Simulation summary

At the r2SCAN meta-GGA level, Ca$_3$ScGa$_4$ (#123) shows an ε$_2$^inter(0.5 eV) of 68, an ε$_2$^inter(0.75 eV) of 30, an ε$_2$^inter(1 eV) of 26, an ε$_2$^inter(1.25 eV) of 20, an ε$_2$^inter(1.5 eV) of 19 and an ε$_2$^inter(2 eV) of 17.
At the r2SCAN meta-GGA level, Ca$_4$Ir$_7$As$_6$ (#229) shows an ε$_2$^inter(0.5 eV) of 40, an ε$_2$^inter(0.75 eV) of 25, an ε$_2$^inter(1 eV) of 20, an ε$_2$^inter(1.25 eV) of 16, an ε$_2$^inter(1.5 eV) of 23 and an ε$_2$^inter(2 eV) of 18.
According to r2SCAN meta-GGA, KZn13 (Fm-3c) has an ε$_2$^inter(0.5 eV) of 20, an ε$_2$^inter(0.75 eV) of 68, an ε$_2$^inter(1 eV) of 66, an ε$_2$^inter(1.25 eV) of 81, an ε$_2$^inter(1.5 eV) of 55 and an ε$_2$^inter(2 eV) of 34.
At the r2SCAN meta-GGA level, YMg$_2$Rh$_4$Sn (#166) shows an ε$_2$^inter(3 eV) of 9.5 and an ε$_2$^inter(5 eV) of 8.0.